Calculated properties

non-crystalline In-Ga oxide of metal composition In:Ga = 3:1, In atom (bonded to 5 O and 1 H; to 6 O without the defect; 2.22 Å from the defect) at an O vacancy holding two H (charge +2; as one H on metal and a hydroxyl; the missing O was bonded to 4 In; nearest metals In at 2.2 Å, In at 2.2 Å, In at 2.2 Å, In at 2.7 Å and In at 3.8 Å)
functional: HSE06 on r2SCAN geometries
remark: such values missed their lab check, which had only other elements; a learned potential made the glass; the sign means little, as η is near 1
nuclear quadrupole interaction constant C_Q(¹¹⁵In): 152 MHz

non-crystalline In-Zn oxide of metal composition In:Zn = 2:1, In atom (bonded to 5 O at 2.05 to 2.40 Å), defect-free, quenched sample 5
functional: r2SCAN with semicore states
remark: such values missed their lab check, which had only other elements; a learned potential made the glass
nuclear quadrupole interaction constant C_Q(¹¹⁵In): 415 MHz

amorphous In-Ga oxide (In:Ga = 2:1), In atom (neighbours O at 2.06, 2.11, 2.17, 2.18, 2.36 and 2.39 Å; nearest metal Ga at 3.16 Å; 2.43 Å from the defect) at interstitial H (charge +1; as a hydroxyl; nearest metals In at 2.4 Å, In at 2.4 Å, In at 3.0 Å, Ga at 3.1 Å and Ga at 3.1 Å)
functional: r2SCAN meta-GGA
remark: such values missed their lab check, which had only other elements; a learned potential made the glass; the sign means little, as η is near 1
nuclear quadrupole interaction constant C_Q(¹¹⁵In): 292 MHz
EFG tensor asymmetry: 1

amorphous oxide with a metal composition of In:Ga:Zn = 3:2:1, In atom (bonded to 6 O; 3.71 Å from the defect) at interstitial H (charge -1; as H on metal; nearest metals Ga at 1.6 Å, Ga at 2.9 Å, In at 3.0 Å, Zn at 3.5 Å and Ga at 3.5 Å)
functional: HSE06 on r2SCAN geometries
remark: such values missed their lab check, which had only other elements; a learned potential made the glass; usually not the lowest form at this charge
nuclear quadrupole interaction constant C_Q(¹¹⁵In): 199 MHz